Calculations on a free-standing ZrO2 slab (parent phase: monoclinic P21/c, orientation: (010), cation layers: 6) (HF adsorbed on both faces, 1 per 27 Å² on each) with one-shot HSE06 on r2SCAN+rVV10 orbitals and geometries (remark: not checked against measurements; sensitive to the arrangement of H) yield a ΔIP vs. bare film (bulk VBM reference, mean of both surfaces) of -0.24 eV.
Calculations on a free-standing (101) slab of tetragonal (P42/nmc) Hf0.5Zr0.5O2 with 5 cation layers (indexed with a = 3.6 Å, b = 3.6 Å, c = 5.2 Å, alternating Hf/Zr layers, coverage of 4 HF per 45 Å² surface cell on each side) with one-shot HSE06 on r2SCAN+rVV10 orbitals and geometries (remark: not checked against measurements; it may have no barrier to the lower form; sensitive to the arrangement of H; only metastable) yield a ΔIP vs. bare film (bulk VBM reference, mean of both surfaces) of -0.34 eV.
With one-shot HSE06 on r2SCAN+rVV10 orbitals and geometries, we obtain for a free-standing (110) slab of tetragonal (P42/nmc) HfO2 with 2 cation layers (orientation given for a 3.6 × 3.6 × 5.2 Å bulk cell, each surface carrying 2 adsorbed H2O per 26 Å²) (remark: not checked against measurements; the bare film was held to its symmetry; sensitive to the arrangement of H) a ΔIP vs. bare film (bulk VBM reference, mean of both surfaces) of -1.89 eV.
Calculations on a wurtzite AlN (10-10) slab model (space group P63mc, 6 cation layers, no substrate) ((2×1) surface cell of 31 Å², 3 HF adsorbed per side) with one-shot HSE06 on r2SCAN+rVV10 orbitals and geometries (remark: not checked against measurements; some molecules are loosely bound and turn easily; sensitive to the arrangement of H) yield a ΔIP vs. bare film (bulk VBM reference, mean of both surfaces) of 2.26 eV.
Calculations on a freestanding (100)-oriented brookite (Pbca) TiO2 film 6 cation layers thick (indexed with a = 9.2 Å, b = 5.4 Å, c = 5.1 Å, 1 × (O → NH) per 28 Å² on each surface) with one-shot HSE06 on r2SCAN+rVV10 orbitals and geometries (remark: not checked against measurements; sensitive to the arrangement of H) yield a ΔIP vs. bare film (bulk VBM reference, mean of both surfaces) of -1.06 eV.